Calculated properties

Calculations on cubic ordered InP0.25As0.75 (P-43m) with MS2 yield an average volume per atom of 27.6 Å3/atom.
With Stillinger-Weber (force field), we obtain for Hg4ZnSe5 (R3m) (-0.5% biaxial strain in the (0001) plane) an average volume per atom of 26.8 Å3/atom.